* InGaAlSbAs<sub>2</sub> [C2]: DFT-PBEsol energy of mixing from InGaAlSb3 and InGaAlAs3 in the Imm2 structure 10.80 meV/atom